Simulation summary

InGaZnO4 in P2/m, Mn on Ga's site, Ga and Zn ordered in rows, charge +1, spin 3/2, about Cs symmetry, nucleus: In with 6 O at 2.15 to 2.33 Å, 3.65 Å from the atom with the most spin / r2SCAN on HSE06 geometries (remark: the isotropic part lacks core polarization) / indium-115 isotropic HFC constant: 9.50 MHz / b(¹¹⁵In) (A∥ = a + 2b): 1.05 MHz
bixbyite In2O3, iron atom occupying an indium lattice site, charge +1, spin 2, on the In site with 6 O at a mean 2.19 Å, about C2 symmetry, nucleus: In with 6 O at 2.12 to 2.29 Å, 3.33 Å from the atom with the most spin, mean of 2 alike / PBEsol on HSE06 geometries (remark: the isotropic part lacks core polarization) / indium-115 isotropic HFC constant: 13.4 MHz / b(¹¹⁵In) (A∥ = a + 2b): 1.45 MHz